First-principles data

Within HSE06 on r2SCAN geometries, an O atom (bonded to 1 In and 2 Ga at 1.81 to 2.12 Å) (the higher in coupling of 2 such) in amorphous In-Ga oxide (In:Ga = 1:1) (defect-free, quenched sample 4) (remark: such values missed their lab check; a learned potential made the glass) is found to have a NQCC C_Q for ¹⁷O of 6.70 MHz.

Within DD-PBE0, (O2)_i in a-InGaO (In:Ga = 2:1) (void-edge site that at charge 0 holds triplet O2 bound end-on to In, O–In = 2.46 Å, distal O not bonded to a metal, Fermi energy at the conduction band bottom, O2 gas as reference) (remark: a learned potential made the glass; not checked against measurements, and a related check on crystals missed; without dispersion; one site in one model) is found to have a formation energy at charge 0 of 2.46 eV, a formation energy at charge -1 of 0.73 eV and a formation energy at charge -2 of -0.39 eV.

Within harmonic transition-state theory on RPBE//rev-vdW-DF2, the dissociation of adsorbed Al(CH3)2ClF into adsorbed Al(CH3)2Cl and F on the Al/Ir-terminated IrAl(110) surface is found to have a log10 of the forward rate coefficient in s⁻¹ at 200 °C of 2.8, a log10 of the forward rate coefficient in s⁻¹ at 300 °C of 4.6, a log10 of the forward rate coefficient in s⁻¹ at 400 °C of 6.0 and a base-10 logarithm of the per-site reverse rate constant in s⁻¹ at 300 °C and unit coverages of 4.6.

Within RPBE, a Si dangling bond (backed by two N and one O) near the interface of Si4O5N2 on Si(001) (4.1 Å into the amorphous Si4O5N2 from interface 1, total charge 0, reaction: Si-Cl + H2O → Si-OH + HCl) (remark: one path at one site in one model; an end point may not be fully relaxed; not checked against measurements) is found to have an E(TS) w.r.t. isolated passivated site (q = 0) + gas-phase H2O of 1.29 eV and an EFS relative to isolated neutral passivated site + H2O(g) of 0.45 eV.

the perovskite modification of SrTiO3 ((110) film clamped to the lattice of CaRuO3, space group Imm2, pseudocubic axes a ≤ b) was studied in GGA-PBEsol (remark: the same calculation in r2SCAN+rVV10 missed its lab check; functionals disagree on whether it's polar; the cell is polar, so this may be a frozen ferroelectric's response; r2SCAN+rVV10 missed a lab check of how strain shifts anatase's soft mode; omits the quantum motion that keeps real SrTiO3 non-polar), where its soft phonon frequency for polarization along a equals 55 cm-1, its frequency of the soft mode polarized along b equals 55 cm-1, its polar soft-mode frequency ωSM along c equals 139 cm-1, its fraction of the a-axis ionic permittivity due to the soft mode equals 0.34, its b-axis soft-mode contribution normalized to the b-axis ionic dielectric constant equals 0.35 and its relative contribution of the soft mode to the lattice dielectric constant along c equals 0.77.

The band of the Si-N stretch of NH2 bonded to Si (mixed with the motion of the slab's own bonds; 3 modes per cell) at the reacting site before the step N-H* + Hf(OMe)4 → N-Hf(OMe)3* + MeOH on β-phase Si3N4 (0001) surface with areal densities of 6.0 NH2/nm² and 6.0 NH/nm² (1.5 nm² surface cell) was studied in rev-vdW-DF2 (remark: not checked against measurements), where its infrared intensity per cell for polarization perpendicular to the surface equals 55 km/mol.

Within r²SCAN, Ru_i diffusion in hexagonal lanthanum oxide (path: the lowest for long-range travel within one plane, charge +1) (remark: the supercell may bias an open shell's anisotropy; not checked against measurements) is found to have a lowest principal component of the activation elastic dipole tensor, transition state minus the orientation average of the ground state (positive if the crystal expands) of 4.2 eV, an intermediate principal component of the activation elastic dipole, saddle point minus orientation-averaged ground state (positive if it expands the crystal) of 7.9 eV and a ΔP_max, largest principal elastic dipole of the transition state after subtracting the orientation-averaged ground-state dipole (positive for dilatation of the crystal) of 18.9 eV.

Within ωB97M-V//ωB97X-D3(BJ), gaseous V(OH)4⁺ (cation of: tetrahydroxovanadium) is found to have a spin multiplicity of the lowest electronic state of 1.

a single gas-phase pair of neutral Ca and Cr atoms (unrestricted formalism, lowest electronic state obtained) was studied in scalar-relativistic LDA (remark: unlike r2SCAN's), where its net number of unpaired electrons at 0.9 Å equals 0.00, its net number of unpaired electrons at 1.1 Å equals 2, its net number of unpaired electrons at 1.2 Å equals 2, its net number of unpaired electrons at 1.3 Å equals 2, its net number of unpaired electrons at 1.4 Å equals 2 and its net number of unpaired electrons at 1.5 Å equals 2.

Within rev-vdW-DF2//r2SCAN+rVV10, a neutral Al atom on Ga's site in GaP(001)-(2×2), H-covered (one H per dimer, 1.18 nm² cell) (remark: r2SCAN+rVV10 missed its lab check) is found to have a segregation energy from the tenth atomic layer to the second atomic layer (negative if favourable) of 0.05 eV, a segregation energy from the tenth atomic layer to the fourth atomic layer (negative if favourable) of 0.00 eV, a segregation energy from the tenth atomic layer to the sixth atomic layer (negative if favourable) of 0.00 eV and a segregation energy from the tenth atomic layer to the eighth atomic layer (negative if favourable) of 0.00 eV.

Within r2SCAN-D4//ωB97X-D3(BJ), the gas-phase dissociative ionization e⁻ + SiH(OEt)2 → Si(OEt)2⁺ + H + 2 e⁻ (remark: not checked against measurements) is found to have a thermodynamic threshold energy at 0 K of 9.94 eV.

Within harmonic transition-state theory on RPBE//rev-vdW-DF2, CH3CH2CH2CH* → CH3CH2CH2C* + H* on Ru(0001) is found to have a log10 of the forward rate coefficient in s⁻¹ at 200 °C of 13.0, a log10 of the forward rate coefficient in s⁻¹ at 300 °C of 13.1, a log10 of the forward rate coefficient in s⁻¹ at 400 °C of 13.1 and a base-10 logarithm of the per-site reverse rate constant in s⁻¹ at 300 °C and unit coverages of 6.9.

SiBr2I2(ads) → SiBrI2(ads) + Br(ads) on TiSi(210) (Si termination, b < c < a setting) was studied in harmonic transition-state theory on r2SCAN+rVV10//rev-vdW-DF2 (remark: the same calculation in rev-vdW-DF2 missed its lab check on barriers; an adsorbate has partly split; an earlier saddle may be higher; it probably has a faster way to split; the saddle is mainly another motion than the bond's breaking), where its log10 of the forward rate coefficient in s⁻¹ at 200 °C equals 10.8, its log10 of the forward rate coefficient in s⁻¹ at 300 °C equals 11.1 and its log10 of the forward rate coefficient in s⁻¹ at 400 °C equals 11.3.

Within LAK + Boltzmann transport with a constant mean free path, γ-titanium aluminide (r2SCAN lattice parameters and atomic positions) (remark: not checked against measurements) is found to have a relative resistivity change in a transverse magnetic field (orbital effect, averaged over three axes, B times mean free path of 100 T nm) of 0.63 %, a relative resistivity change in a transverse magnetic field (orbital effect, averaged over three axes, B times mean free path of 1000 T nm) of 19 %, an orbital magnetoresistance with field parallel to current (average of three axes, B times mean free path = 100 T nm) of 0.36 % and an orbital magnetoresistance with field parallel to current (average of three axes, B times mean free path = 1000 T nm) of 11 %.

the breaking of the Si-O bond by H2O attack on Si(CH3)(OH)2-OSi(OH)3 (a molecular model of low-k organosilicate) in aqueous media (3 additional explicit water molecules, pure water, associative mechanism) was studied in PBE0-D3(BJ)/SMD//B3LYP-D4 (remark: this method missed its lab check; the change with temperature is unreliable), where its base-10 logarithm of the per-bond Eyring rate (s⁻¹) in neat water at 80 °C equals -3.2 and its base-10 logarithm of the per-bond Eyring rate (s⁻¹) in neat water at 160 °C equals -2.2.

Within r2SCAN+rVV10, the removal of one surface atom as CuI2(g) on initially clean Cu(100) after adsorption of 11.8 I atoms per nm² (1.01 nm² supercell) (remark: not checked against measurements; a rebuilt layer, which a real surface needn't reach; an upper bound) is found to have an energy required for removal at the least strongly held site found, any ligands being taken from the surface of 2.10 eV.